{"formula": "zinc blende gallium arsenide", "sg": "#216", "case": "nitrogen interstitial defect (N(i)), Cs-symmetric defect, net charge -1", "xc": "r²SCAN", "N-As bond distance at the defect in the 64-site cell with one k-point [Å]": 1.840, "total spin moment m_spin [Bohr magnetons]": 0}